Computed values

* alpha-GeSe in Pnma, +1.5% uniaxial strain along [010]: DFT-LDA electron effective mass m* 0.24 m_0
* Cd3SSe2 in P3m1: hybrid DFT (HSE06) electron effective mass m* 0.13 m_0
* CaSiF6 in R-3: DFT (PBEsol) electron effective mass m* 0.59 m_0
* Al4CO4 in Cmc21, +4.5% shear strain between [010] and [100]: MGGAC electron effective mass m* 0.41 m_0
* GaPtTiLi in F-43m, lattice fixed to that of LiZrPtGa: DFT (r2SCAN) electron effective mass m* 0.82 m_0
* MgSn3O4 in Amm2: rVV10 electron effective mass m* 0.34 m_0
* Ti2HfBa3O9 in Amm2, biaxial ε∥ = -0.75%, (010) plane: DFT (PBEsol) electron effective mass m* 1.24 m_0
* HAlSeO5 in C2/c, lattice fixed to that of HAlSO5: hybrid DFT (HSE06) electron effective mass m* 0.56 m_0
* Al5InP2As4 in P3m1, pressure: 1.5 GPa: DFT (PBEsol) electron effective mass m* 0.34 m_0
* ScYO4 in Cm, biaxial ε∥ = +0.5%, (001) plane: hybrid DFT (HSE06) electron effective mass m* 1.37 m_0
* KTlO in C2/m, -3.6% uniaxial strain along [010]: TASK electron effective mass m* 0.51 m_0
* SiH4 in I-43m, biaxial ε∥ = -0.8%, (111) plane: rVV10 (remark: doubtful) electron effective mass m* 0.85 m_0